chlorine atom adsorbed on the clean (110) facet of RuAl, coverage 1.00 per nm²
functional: r²SCAN+rVV10
net Bader charge of the adsorbate: -0.66 e
change in surface work function due to the adsorbate: 0.07 eV
absolute net spin population of the adsorbate from Hirshfeld analysis: 0.00 Bohr magnetons

elementary step CH$_2$CH(C)C(CCH)CHC* + * → CH$_2$CHC(CCH)CHC* + C* on Ru(10$\bar{1}$5)
functional: rev-vdW-DF2
remark: not checked against measurements
reaction energy E$_{rxn}$, non-interacting separate adsorbates: -1.02 eV

vacancy-compensated Sm-doped Pca2₁ ZrO$_2$, Sm on 18.8% of cation sites and vacancies on 4.69% of O sites, stress-free, one quasi-random Zr26Sm6O61 cell, single domain, axis 1 the long one and 3 along the polarization as counted from fluorite
functional: r2SCAN
remark: not checked against measurements; the polar phase is strongly distorted
piezoelectric strain coefficient d$_{33}$: 0.9 pm/V
piezoelectric strain coefficient d$_{31}$: -0.9 pm/V
piezoelectric strain coefficient d$_{32}$: -2.1 pm/V
piezoelectric strain coefficient d$_{15}$: 2.5 pm/V
piezoelectric strain coefficient d$_{24}$: 10.0 pm/V
effective d33,f of a film clamped by its substrate, along c: -0.13 pm/V

single H atom inserted into amorphous Pd$_{80}$Si$_{20}$, in one cell, at the highest saddle of the easiest endless path, with nearby atoms Pd 1.74, Pd 1.75, Pd 1.82 Å away, without zero-point energy
functional: PBEsol on rescaled r²SCAN geometries
remark: the same calculation in r2SCAN missed its lab check on diffusion barriers; for H in metallic glasses such barriers are mostly above the measured ones; a learned potential made the glass
permeability activation energy E$_Φ$ per atom referenced to H$_2$(g): 0.04 eV
activation energy for diffusion: 0.43 eV

the gas-phase dissociative electron attachment e⁻ + SiMe3(OEt) → SiMe3⁻ + OEt
functional: PBE0-D3(BJ)//ωB97X-D3(BJ)
remark: not checked against measurements; a structure keeps a stray imaginary mode
0 K thermochemical threshold energy: 4.00 eV

the reaction 2 Ru(CO)5(g) + 3/2 Si2H6(g) → Ru2Si3(s) + 10 CO(g) + 9/2 H2(g)
functional: r²SCAN+rVV10//rev-vdW-DF2
remark: this method missed its lab check, putting depositions too far uphill
ΔE$_{rxn}$ (electronic): 3.39 eV
ΔG at 200 °C with each gas at 1 bar: -3.91 eV
ΔG at 300 °C with each gas at 1 bar: -5.29 eV
ΔG at 400 °C with each gas at 1 bar: -6.66 eV

hexagonal GaN, hydrogen in an interstitial position paired with a magnesium dopant on a gallium site, in its lowest form at each charge
functional: HSE06
remark: not checked against measurements
lowest principal elastic dipole moment at charge 0 (positive sign: defect expands the lattice): 4.0 eV
intermediate eigenvalue of the elastic dipole tensor in charge state 0 (positive for lattice expansion): 8.3 eV
largest principal value of the elastic dipole tensor in charge state 0 (positive for lattice expansion): 9.1 eV

zinc-blende GaAs, platinum dopant on a gallium site, net spin 1 μB at charge 0 and 0 μB at charge -1
functional: HSE06 + one-dimensional multiphonon theory
remark: the spin is unsure; a lower electronic state was found; from an extrapolated curve; other routes probably dominate; such values missed their lab check badly, and real capture can be far faster
direct nonradiative multiphonon hole capture cross section at room temperature, initial charge state -1: 3.5e-18 cm²
direct nonradiative multiphonon hole capture cross section at T = 150 K, initial charge state -1: 6.8e-21 cm²
direct nonradiative multiphonon hole capture cross section at T = 450 K, initial charge state -1: 6.5e-17 cm²
direct multiphonon hole capture coefficient at room temperature for the defect in charge state -1: 5.3e-11 cm³/s
apparent activation energy E$_σ$ for hole capture at charge -1, from the cross-section near 300 K: 0.21 eV

Al–ligand bond scission on Al-terminated Al$_3$Ta(110) (Al(N(CH$_3$)$_2$)Br$_2$* → AlBr$_2$* + N(CH$_3$)$_2$*)
functional: harmonic transition-state theory on r²SCAN+rVV10//rev-vdW-DF2
remark: the same calculation in rev-vdW-DF2 missed its lab check on barriers
log10 of the forward rate constant in s⁻¹ at 200 °C: 1.0
log10 of the forward rate constant in s⁻¹ at 300 °C: 3.2
log10 of the forward rate constant in s⁻¹ at 400 °C: 4.7
log10 of the reverse reaction rate per site in s⁻¹ at unit coverages and 300 °C: 8.4
log10 γ at 300 °C, γ = reaction probability per gas-surface collision: 0.0

wurtzite-type Ga$_{0.75}$Sc$_{0.25}$N with boron substituted on 2.08% of the cation sites, stress-free, one quasi-random Ga35Sc12BN48 cell
functional: r²SCAN+rVV10
mean net Bader charge of Ga: 1.65 e
mean net Bader charge of Sc: 1.89 e
mean net Bader charge of B: 2.19 e
mean net Bader charge of N: -1.72 e

amorphous indium-gallium oxide (3:1 In:Ga), metal with a share of the trapped electrons at interstitial H (charge -1; with two electrons trapped on metals)
functional: LAK ΔSCF on r²SCAN geometries
remark: not checked against measurements; a learned potential made the glass; without the cell's charged background, about 0.2 eV higher per unit of positive charge; some sites may ionize in a larger cell; some sites include a lasting rearrangement of the glass; most sites are probably less stable than at charge +1
Ga 2p ⟨ΔE$_b$⟩ over 4 Ga sites (zero at the mean Ga binding energy of the film without defects): -0.33 eV
Ga 2p BE shift vs. the defect-free film's Ga mean (lowest of 4 Ga sites): -0.70 eV
Ga 2p binding energy minus its mean over Ga atoms in the defect-free film, highest of 4 sites where the atom in question is Ga: -0.20 eV

pseudomorphic Al on Ag(110)
functional: rev-vdW-DF2
remark: the same calculation in r2SCAN+rVV10 missed its lab check on wetting
energy per atom to add ML 1, referenced to strain-free bulk metal (negative if wetting): -0.18 eV
energy per atom to add ML 2, referenced to strain-free bulk metal: 0.02 eV
energy per atom to add ML 3, referenced to strain-free bulk metal: -0.10 eV
Δγ for the first monolayer, bulk-metal reference: -0.25 J m-2
E$_b$ per atom at 1 ML vs. free atoms (positive = bound): 3.53 eV
energy per atom to bury the first monolayer beneath the top substrate layer: -0.03 eV